{"formula": "CsPrP4O12", "sg": "P21", "xc": "r2SCAN", "shortest P–O distance [Å]": 1.47, "shortest Pr–O distance [Å]": 2.40, "shortest Cs–O distance [Å]": 3.04}
{"formula": "SrAg2Zn2", "sg": "I4/mmm", "xc": "r2SCAN", "shortest Ag–Zn distance [Å]": 2.62, "shortest Sr–Ag distance [Å]": 3.47}
{"formula": "Ag2Bi2SeS3", "sg": "Imm2", "xc": "r2SCAN", "shortest Bi–S distance [Å]": 2.75, "shortest Ag–S distance [Å]": 2.78, "shortest Ag–Se distance [Å]": 2.80}
{"formula": "SmRhH6", "sg": "R-3m", "xc": "r2SCAN", "shortest Rh–H distance [Å]": 1.63, "shortest Sm–H distance [Å]": 2.48}
{"formula": "Li3CrPu2S6", "sg": "C2/m", "xc": "r2SCAN", "shortest Cr–S distance [Å]": 2.48, "shortest Li–S distance [Å]": 2.52, "shortest Pu–S distance [Å]": 2.77}
{"formula": "TiNi3", "sg": "P6_3/mmc", "xc": "r2SCAN", "closest Ni–Ni contact distance [Å]": 2.45, "shortest Ti–Ni distance [Å]": 2.53}
{"formula": "LiRh(IO3)4", "sg": "P-1", "xc": "r2SCAN+rVV10", "shortest I–O distance [Å]": 1.79, "shortest Rh–O distance [Å]": 2.01, "shortest Li–O distance [Å]": 2.05}
{"formula": "lanthanum carbonate hydroxide", "sg": "P2_12_12_1", "xc": "r2SCAN", "shortest H–O distance [Å]": 0.97, "shortest C–O distance [Å]": 1.28, "shortest La–O distance [Å]": 2.41}
{"formula": "SrCaGe2", "sg": "Pmc21", "xc": "r2SCAN", "closest Ge–Ge contact distance [Å]": 2.59, "shortest Ca–Ge distance [Å]": 3.17, "shortest Sr–Ge distance [Å]": 3.18}
{"formula": "Y2O2Se", "sg": "I4/mmm", "xc": "r2SCAN", "shortest Y–O distance [Å]": 2.22, "shortest Y–Se distance [Å]": 3.30}
{"formula": "Ca2Ti2O5Br2", "sg": "I4/mmm", "xc": "r2SCAN+rVV10", "shortest Ti–O distance [Å]": 1.79, "shortest Ca–O distance [Å]": 2.34, "shortest Ca–Br distance [Å]": 3.00}
{"formula": "C8H8Cl2CuN4O8", "sg": "C2/c", "xc": "r2SCAN+rVV10", "shortest C–H distance [Å]": 1.08, "shortest C–N distance [Å]": 1.34, "shortest O–Cl distance [Å]": 1.44, "shortest Cu–N distance [Å]": 2.04}